Simulation summary

Task: estimate the r²SCAN result for monoclinic TiSiP2N6 (space group C2/c).
Answer: formation energy -0.89 eV per atom

Q: What does r²SCAN give for orthorhombic ThFe2CAs (space group Cmcm)?
A: The formation energy is -0.45 eV per atom.

Task: estimate the r²SCAN+rVV10 result for tetragonal YbOBr (space group P4/nmm).
Answer: formation energy -2.88 eV per atom

Q: What does r²SCAN give for tetragonal manganese nickel gold antimonide (Mn2NiAuSb2) (space group I-42d)?
A: The formation energy is -0.30 eV per atom.

Task: estimate the r²SCAN+rVV10 result for trigonal K4WO4Te (space group P3m1).
Answer: formation energy -1.98 eV per atom

Q: What does r²SCAN give for hexagonal Ba-Ca-Sn compound BaCaSn (space group P-62m)?
A: The formation energy is -0.78 eV per atom.

Task: estimate the r²SCAN+U+rVV10 result for monoclinic MnVO3(SO4) (space group P2_1).
Answer: formation energy -1.86 eV per atom

Task: estimate the r²SCAN+U result for Fe2VO5 (space group C2/c).
Answer: formation energy -1.94 eV per atom

Task: estimate the r²SCAN+rVV10 result for rhombohedral BiBO3 (space group R-3c).
Answer: formation energy -2.01 eV per atom

Q: What does r²SCAN give for orthorhombic indium chromium tantalum oxide (InCr2TaO8) (space group Imm2)?
A: The formation energy is -2.29 eV per atom.

Q: What does r²SCAN give for LaGaO3 (space group Cmcm)?
A: The formation energy is -2.78 eV per atom.

Task: estimate the r²SCAN result for monoclinic RbCaO3(O2)2 (space group Pm).
Answer: formation energy -0.96 eV per atom

Q: What does r²SCAN give for CrSBr (space group Pmmn)?
A: The formation energy is -1.08 eV per atom.

Q: What does r²SCAN give for cubic chromium manganese cobalt silicide (CrMnCoSi) (space group F-43m)?
A: The formation energy is -0.34 eV per atom.

Task: estimate the r²SCAN result for tetragonal strontium iron rhodium oxide (Sr2FeRhO6) (space group P4/mmm).
Answer: formation energy -2.04 eV per atom

Q: What does GGA-PBE give for cubic K3SbS4 (space group I-43m)?
A: The formation energy is -0.89 eV per atom.